| crystal | space group | case | functional | theoretical smallest direct gap [eV] | median energy of the optical transitions [eV] |
|---|---|---|---|---|---|
| CS2 | Cmce | at 2 GPa | DD-r²SCANH | 4.464 | 6.086 |